Relaxed structures from a DFT study of CHCN adsorbed on Al/Ru-terminated RuAl(110)

They can include metastable forms and reference structures, such as a clean host or a free molecule. Learned potentials proposed many of the starting structures, and made any amorphous part.

A slab (Al32C2HNRu32), relaxed in rev-vdW-DF2 with the first 32 atoms held:
68
Lattice="10.3674 0 0 -3.4558 9.7744 0 0 0 22.5" pbc="T T F"
Ru 0.864 1.222 6
Al 3.456 1.222 6
Ru 6.048 1.222 6
Al 8.639 1.222 6
Al 0 3.665 6
Ru 2.592 3.665 6
Al 5.184 3.665 6
Ru 7.776 3.665 6
Ru -0.864 6.109 6
Al 1.728 6.109 6
Ru 4.32 6.109 6
Al 6.912 6.109 6
Al -1.728 8.553 6
Ru 0.864 8.553 6
Al 3.456 8.553 6
Ru 6.048 8.553 6
Al 0 0 8.116
Ru 2.592 0 8.116
Al 5.184 0 8.116
Ru 7.776 0 8.116
Ru -0.864 2.444 8.116
Al 1.728 2.444 8.116
Ru 4.32 2.444 8.116
Al 6.912 2.444 8.116
Al -1.728 4.887 8.116
Ru 0.864 4.887 8.116
Al 3.456 4.887 8.116
Ru 6.048 4.887 8.116
Ru -2.592 7.331 8.116
Al 0 7.331 8.116
Ru 2.592 7.331 8.116
Al 5.184 7.331 8.116
Ru 0.868 1.219 10.223
Al 3.45 1.208 10.225
Ru 6.049 1.229 10.23
Al 8.645 1.227 10.205
Al 0.011 3.659 10.185
Ru 2.591 3.662 10.2
Al 5.166 3.674 10.157
Ru 7.761 3.664 10.244
Ru -0.862 6.103 10.216
Al 1.734 6.117 10.209
Ru 4.319 6.127 10.227
Al 6.917 6.114 10.234
Al -1.735 8.539 10.195
Ru 0.861 8.553 10.207
Al 3.441 8.565 10.212
Ru 6.047 8.553 10.224
Ru 7.7 0.108 12.299
Ru -0.724 2.4 12.278
Ru 4.441 2.462 12.26
Al -1.545 4.828 12.271
Ru 0.948 4.828 12.289
Al 3.446 4.896 12.324
Ru 5.934 4.948 12.336
Al 0.009 7.262 12.345
Ru 2.552 7.356 12.313
Al 5.099 7.45 12.312
Ru -0.915 9.668 12.307
Al 5.118 0.003 12.371
Al 1.868 2.374 12.357
Ru 7.768 7.268 12.443
Al 6.862 9.743 12.356
Al 7.036 2.596 12.526
C 7.355 5.599 13.692
N 7.593 4.275 13.758
C 6.293 6.507 13.843
H 5.806 6.757 14.791

A slab (Al32C2HNRu32), relaxed in rev-vdW-DF2 with the first 32 atoms held:
68
Lattice="10.3674 0 0 -3.4558 9.7744 0 0 0 22.5" pbc="T T F"
Ru 0.864 1.222 6
Al 3.456 1.222 6
Ru 6.048 1.222 6
Al 8.639 1.222 6
Al 0 3.665 6
Ru 2.592 3.665 6
Al 5.184 3.665 6
Ru 7.776 3.665 6
Ru -0.864 6.109 6
Al 1.728 6.109 6
Ru 4.32 6.109 6
Al 6.912 6.109 6
Al -1.728 8.553 6
Ru 0.864 8.553 6
Al 3.456 8.553 6
Ru 6.048 8.553 6
Al 0 0 8.116
Ru 2.592 0 8.116
Al 5.184 0 8.116
Ru 7.776 0 8.116
Ru -0.864 2.444 8.116
Al 1.728 2.444 8.116
Ru 4.32 2.444 8.116
Al 6.912 2.444 8.116
Al -1.728 4.887 8.116
Ru 0.864 4.887 8.116
Al 3.456 4.887 8.116
Ru 6.048 4.887 8.116
Ru -2.592 7.331 8.116
Al 0 7.331 8.116
Ru 2.592 7.331 8.116
Al 5.184 7.331 8.116
Ru 0.857 1.234 10.196
Al 3.456 1.232 10.228
Ru 6.044 1.227 10.206
Al 8.636 1.2 10.21
Ru 7.764 3.635 10.163
Al 0.03 3.677 10.228
Ru 2.591 3.678 10.221
Al 5.178 3.672 10.211
Ru -0.873 6.119 10.24
Al 1.722 6.096 10.227
Ru 4.322 6.114 10.225
Ru 6.058 8.538 10.209
Al -1.721 8.579 10.199
Ru 0.871 8.56 10.191
Al 3.453 8.562 10.217
Al 6.903 6.099 10.263
Al 8.635 4.703 12.154
Ru 2.572 0.021 12.306
Al 5.163 0.017 12.341
Ru 7.761 0.009 12.31
Ru -0.832 2.376 12.28
Al 6.929 2.442 12.341
Al 1.77 2.467 12.314
Ru 4.367 2.489 12.313
Al 3.463 4.901 12.335
Ru 2.566 7.337 12.295
Al -0.015 7.411 12.301
Al 5.123 7.364 12.309
Al 6.9 9.771 12.328
Ru 7.725 7.378 12.43
Ru 0.831 4.928 12.463
Ru 6.118 4.915 12.468
N -0.566 5.551 13.716
C -1.712 6.141 13.799
C 7.247 5.94 13.908
H 6.71 6.13 14.849

A slab (Al32C2HNRu32), relaxed in rev-vdW-DF2 with the first 32 atoms held:
68
Lattice="10.3674 0 0 -3.4558 9.7744 0 0 0 22.5" pbc="T T F"
Ru 0.864 1.222 6
Al 3.456 1.222 6
Ru 6.048 1.222 6
Al 8.639 1.222 6
Al 0 3.665 6
Ru 2.592 3.665 6
Al 5.184 3.665 6
Ru 7.776 3.665 6
Ru -0.864 6.109 6
Al 1.728 6.109 6
Ru 4.32 6.109 6
Al 6.912 6.109 6
Al -1.728 8.553 6
Ru 0.864 8.553 6
Al 3.456 8.553 6
Ru 6.048 8.553 6
Al 0 0 8.116
Ru 2.592 0 8.116
Al 5.184 0 8.116
Ru 7.776 0 8.116
Ru -0.864 2.444 8.116
Al 1.728 2.444 8.116
Ru 4.32 2.444 8.116
Al 6.912 2.444 8.116
Al -1.728 4.887 8.116
Ru 0.864 4.887 8.116
Al 3.456 4.887 8.116
Ru 6.048 4.887 8.116
Ru -2.592 7.331 8.116
Al 0 7.331 8.116
Ru 2.592 7.331 8.116
Al 5.184 7.331 8.116
Ru 0.864 1.223 10.224
Al 3.449 1.208 10.195
Ru 6.046 1.222 10.207
Al 8.625 1.234 10.212
Al 0.005 3.671 10.204
Ru 2.595 3.663 10.223
Al 5.177 3.65 10.224
Ru 7.777 3.672 10.231
Ru -0.878 6.109 10.245
Al 1.739 6.104 10.184
Ru 4.32 6.105 10.199
Al 6.895 6.119 10.156
Ru 0.867 8.547 10.217
Al -1.723 8.558 10.233
Al 3.462 8.56 10.209
Ru 6.047 8.57 10.228
Ru 7.736 0.023 12.313
Al 10.283 0.122 12.314
Ru 4.268 2.338 12.307
Ru 9.425 2.555 12.299
Ru 1.006 4.844 12.279
Ru 6.173 4.902 12.258
Al 0.184 7.271 12.273
Ru 2.677 7.272 12.29
Al 5.174 7.336 12.323
Ru 7.661 7.393 12.336
Al 1.738 9.706 12.345
Al 1.677 2.412 12.357
Al 6.845 2.443 12.373
Al 3.598 4.819 12.356
Ru -0.871 9.711 12.441
Al -1.6 5.044 12.53
C -1.285 8.047 13.69
N -1.047 6.723 13.759
C -2.349 8.953 13.842
H -2.836 9.198 14.792

A slab (Al32C2HNRu32), relaxed in rev-vdW-DF2 with the first 32 atoms held:
68
Lattice="10.3674 0 0 -3.4558 9.7744 0 0 0 22.5" pbc="T T F"
Ru 0.864 1.222 6
Al 3.456 1.222 6
Ru 6.048 1.222 6
Al 8.639 1.222 6
Al 0 3.665 6
Ru 2.592 3.665 6
Al 5.184 3.665 6
Ru 7.776 3.665 6
Ru -0.864 6.109 6
Al 1.728 6.109 6
Ru 4.32 6.109 6
Al 6.912 6.109 6
Al -1.728 8.553 6
Ru 0.864 8.553 6
Al 3.456 8.553 6
Ru 6.048 8.553 6
Al 0 0 8.116
Ru 2.592 0 8.116
Al 5.184 0 8.116
Ru 7.776 0 8.116
Ru -0.864 2.444 8.116
Al 1.728 2.444 8.116
Ru 4.32 2.444 8.116
Al 6.912 2.444 8.116
Al -1.728 4.887 8.116
Ru 0.864 4.887 8.116
Al 3.456 4.887 8.116
Ru 6.048 4.887 8.116
Ru -2.592 7.331 8.116
Al 0 7.331 8.116
Ru 2.592 7.331 8.116
Al 5.184 7.331 8.116
Ru 0.865 1.215 10.205
Al 3.45 1.236 10.186
Ru 6.052 1.235 10.234
Al 8.651 1.214 10.198
Al 0.001 3.664 10.207
Ru 2.594 3.686 10.237
Al 5.18 3.668 10.228
Ru 7.769 3.662 10.234
Ru -0.864 6.107 10.207
Al 1.714 6.126 10.206
Ru 4.312 6.103 10.241
Al 6.908 6.11 10.154
Al -1.738 8.54 10.232
Ru 0.852 8.555 10.201
Al 3.453 8.558 10.216
Ru 6.043 8.554 10.21
Ru 2.643 0.025 12.285
Al 5.227 0.044 12.331
Ru -0.754 2.359 12.293
Al 7.099 2.379 12.327
Al 1.757 2.469 12.325
Al -1.668 4.788 12.345
Ru 0.835 4.918 12.303
Ru 7.698 7.172 12.295
Ru 2.512 7.391 12.303
Al 5.103 7.358 12.324
Ru 4.409 9.755 12.31
Ru 4.322 2.449 12.366
Ru 6.099 4.907 12.387
Al 3.347 4.996 12.368
Al -0.081 7.355 12.359
Al -3.362 9.67 12.361
C 5.582 3.434 13.732
N 4.517 4.222 13.705
C 5.887 2.058 13.929
H 5.639 1.507 14.839

A slab (Al32C2HNRu32), relaxed in rev-vdW-DF2 with the first 32 atoms held:
68
Lattice="10.3674 0 0 -3.4558 9.7744 0 0 0 22.5" pbc="T T F"
Ru 0.864 1.222 6
Al 3.456 1.222 6
Ru 6.048 1.222 6
Al 8.639 1.222 6
Al 0 3.665 6
Ru 2.592 3.665 6
Al 5.184 3.665 6
Ru 7.776 3.665 6
Ru -0.864 6.109 6
Al 1.728 6.109 6
Ru 4.32 6.109 6
Al 6.912 6.109 6
Al -1.728 8.553 6
Ru 0.864 8.553 6
Al 3.456 8.553 6
Ru 6.048 8.553 6
Al 0 0 8.116
Ru 2.592 0 8.116
Al 5.184 0 8.116
Ru 7.776 0 8.116
Ru -0.864 2.444 8.116
Al 1.728 2.444 8.116
Ru 4.32 2.444 8.116
Al 6.912 2.444 8.116
Al -1.728 4.887 8.116
Ru 0.864 4.887 8.116
Al 3.456 4.887 8.116
Ru 6.048 4.887 8.116
Ru -2.592 7.331 8.116
Al 0 7.331 8.116
Ru 2.592 7.331 8.116
Al 5.184 7.331 8.116
Ru 0.863 1.229 10.206
Al 3.444 1.231 10.198
Ru 6.042 1.209 10.233
Al 8.645 1.208 10.186
Al 0.01 3.678 10.232
Ru 2.597 3.665 10.21
Al 5.186 3.66 10.216
Ru 7.787 3.664 10.2
Ru -0.864 6.112 10.207
Al 1.731 6.108 10.153
Ru 4.327 6.116 10.242
Al 6.925 6.093 10.206
Ru 6.045 8.533 10.237
Al -1.73 8.554 10.207
Ru 0.87 8.556 10.233
Al 3.459 8.55 10.227
Ru 2.481 0.086 12.293
Al 4.994 0.065 12.325
Al 6.868 2.401 12.33
Ru 9.452 2.418 12.285
Ru 4.23 2.463 12.311
Ru 6.127 4.829 12.304
Al 3.537 4.859 12.324
Ru 0.942 5.048 12.294
Ru -2.564 7.3 12.304
Al -0.062 7.431 12.344
Al 6.882 9.749 12.327
Al 1.634 2.55 12.361
Al -1.646 4.863 12.359
Al 5.292 7.223 12.369
Ru 2.539 7.31 12.386
Ru 4.317 9.769 12.365
N 4.119 7.997 13.704
C 3.055 8.785 13.73
C 6.205 0.387 13.926
H 6.448 0.94 14.836
